DFT results

| Crystal | Symmetry | Theory | Remark | Result |
|---|---|---|---|---|
| orthorhombic Cu2F3 | Imm2, #44 | DFT-r2SCAN | metallic, and in good metals electrons carry most of the heat | B/G ratio 2.90; longitudinal speed of sound 3.35 km s⁻¹; shear-wave speed cs 1.63 km s⁻¹; vm 1.83 km s⁻¹; characteristic Debye temperature Θ 236 K; minimum lattice thermal conductivity κ_min 0.69 W/mK |
| C5H5AuClNO | P-1 | DFT-HSE06 | - | calculated min. direct gap 2.92 eV; bandgap calculated with spin–orbit coupling (SOC) 2.82 eV; calculated min. direct gap (incl. SOC) 2.83 eV |
| tetragonal Sc4FeRh5 | P4/mmm, #123 | DFT-r2SCAN | - | maximum sphere-projected spin moment 3.52 μB |
| Hf2Ni2Rh4B | I4/mmm | DFT-r2SCAN | - | average net Bader charge per Hf atom 1.80 e; average net Bader charge per Ni atom -0.25 e; average net Bader charge per Rh atom -0.79 e; average net Bader charge per B atom 0.06 e |
| tetragonal Zr2Pd9Ga | P4/mmm, #123 | DFT-r2SCAN | - | L* 83; CIELAB a* -1; b* value 0.00; CIELAB chroma C* 1 |
| monoclinic K2Na2ThSe4 | C2/m, #12 | r²SCAN+rVV10 | - | energy above the ground-state hull 56 meV atom⁻¹; cohesive energy (E_coh) 3.96 eV/atom; ρ 3.76 g/cm3; formation enthalpy with spin-orbit coupling -1.596 eV/atom |
| cubic AlTi4Se8 | F-43m, #216 | DFT-HSE06 | - | calculated energy band gap 1.0 eV |
| Cs2ReCl6 | Fm-3m | r²SCAN+rVV10 | - | absolute value of the spin moment μS at the Re site (SOC included) 1.79 μB |